First-principles data

compound  space group  system  functional  remark  result
NbW₃S₄Te₄  Pm, #6  -  DFT-r2SCAN  -  calculated electronic band gap 0.00 eV
Pd2Se3S  P21  +0.5% uniaxial strain along [010]  rev-vdW-DF2  doubtful  mean density of states in a window of roughly ±0.4 eV centred on EF 0.238 states/eV per atom